First-principles data

r2SCAN predicts that cubic Sr3Ir4Ga4 (space group I-43m) has an Ir quadrupolar coupling magnitude of 317 MHz and a maximum iridium nuclear quadrupole resonance (NQR) frequency of 158 MHz. r2SCAN predicts that cubic Ag3Sn2Si3P6 (space group I-43m) has a polaron mass for holes of 0.77 m0. r2SCAN + SOC gives tetragonal FeRhSn4 (space group I422) a m_orb(Fe) for M ∥ [1 −1 0] of 0.065 μB and a m_orb(Rh) for M ∥ [1 −1 0] of 0.008 μB. r2SCAN with HSE06 band edges gives a substitutional iron impurity at the indium site (Fe_In) in rhombohedral Bi3InO6 (space group R-3) (site 3a at 0 0 0, in the growth that favours it most) (remark: further charges may be stable) an E_f(q = +3, EF = E_VBM) of -1.04 eV, an E_f(q = +1, EF = E_VBM) of -1.10 eV and an E_f(q = 0, EF = E_VBM) of -0.03 eV. r2SCAN gives the 193Ir Mössbauer spectrum of SrNbIr (space group P4/nmm) an iridium quadrupole splitting Δ of -2.11 mm/s, a principal EFG component Vzz at the Ir site of -13.7 ×10²¹ V/m² and an Ir-site field-gradient asymmetry parameter of 0.00. r2SCAN predicts that the Re3Mo/a-SiO2 interface (remark: a learned potential made the glass) has a work of separation with slabs frozen at the interface geometry of 1.652 J m-2. r2SCAN + SOC predicts that monoclinic NiPt5 (space group C2/m) has a m_orb(Ni) for M ∥ [0.56 0 1] of 0.027 μB and an orbital magnetic moment of nickel with spins along the b axis of -0.002 μB. r2SCAN predicts that BaPdO3 (space group P63cm) (at 300 K) has a phonon frequency at which cumulative κ_lat reaches 50% of the total of 204 cm^-1 and a phonon frequency at which cumulative κ_lat reaches 90% of the total of 329 cm^-1. HSE06 predicts that rhombohedral ScCr2HfS6 (space group R3) has a calculated band-gap energy of 0.32 eV. r2SCAN predicts that Y2Au2In (space group P4/mbm) has a principal EFG component Vzz at the Au site of 18.7 ×10²¹ V/m², an Au-site field-gradient asymmetry parameter of 0.71, an Au quadrupolar coupling magnitude of 247 MHz and a maximum gold nuclear quadrupole resonance (NQR) frequency of 133 MHz. r2SCAN + SOC gives CrCoP2 (space group Pmn21) a MAE density of 0.21 MJ/m³, a magnetocrystalline anisotropy energy of 0.066 meV per magnetic atom, a magnetocrystalline anisotropy field μ₀H_A of 1.1 T and a κ (magnetic hardness) of 1.01. r2SCAN+rVV10 with HSE06 band edges gives a SiB3(010)/ZnSb(010) stack (remark: this method missed its lab check) a barrier height for electrons going from ZnSb to SiB3 of 0.59 eV.